Within DFT (LDA), GaInN2 [Pna21, no. 33] is found to have an e_33,max of 1.09 C/m², a d_33,max of 5.2 pC/N, a largest g_33 over all crystal orientations of 42.8 mV m/N, a largest shear piezoelectric strain constant of 7.5 pC/N, a hydrostatic piezoelectric coefficient d_h of 0.2 pC/N and a max. k_t² of 3.2 %. rhombohedral TiBaO3 was studied in DFT-PBEsol, where its e_33,max equals 7.48 C/m², its d_33,max equals 151.3 pC/N, its largest g_33 over all crystal orientations equals 90.2 mV m/N, its largest shear piezoelectric strain constant equals 302.3 pC/N, its hydrostatic piezoelectric coefficient d_h equals 27.1 pC/N and its max. k_t² equals 43.3 %. Within DFT (r2SCAN), TaCsB2O6 [Pmn21, no. 31] is found to have an e_33,max of 0.64 C/m², a largest transverse piezoelectric stress coefficient e31,f of a film clamped in plane of 1.05 C/m², a largest g_33 over all crystal orientations of 99.9 mV m/N and a max. harvester FoM e31,f²/ε of 10.9 GPa. kappa-Ga2O3 was studied in DFT (r2SCAN), where its e_33,max equals 0.96 C/m², its d_33,max equals 7.2 pC/N, its largest g_33 over all crystal orientations equals 42.9 mV m/N, its largest shear piezoelectric strain constant equals 15.5 pC/N, its hydrostatic piezoelectric coefficient d_h equals 1.1 pC/N and its max. k_t² equals 2.0 %. Na2GeS3 [Cmc21] was studied in DFT-PBEsol, where its e_33,max equals 0.40 C/m², its d_33,max equals 11.1 pC/N, its largest g_33 over all crystal orientations equals 131.6 mV m/N, its largest shear piezoelectric strain constant equals 12.7 pC/N, its hydrostatic piezoelectric coefficient d_h equals 4.1 pC/N and its max. k_t² equals 4.3 %.